{"formula": "4H-silicon carbide", "sg": "P63mc", "case": "Mn substituting for Si, -1 charge state with 4 unpaired electrons, at the Si k site of the 4H polytype", "xc": "r²SCAN", "remark": "rough, as its electronic state depends on the k-points; sensitive to a small gap between the defect's levels", "stretching force constant between Mn and C (the 4 nearest C) [eV/Å²]": 7.9}